Calculated properties

Formula, System, Theory, Calculated bandgap energy [eV], experiment
chalcopyrite As2SnZn, "ε_[110] = +2.4%, uniaxial", HSE06 hybrid DFT, 0.6, unstrained As2SnZn (I-42d): band gap 0.7 eV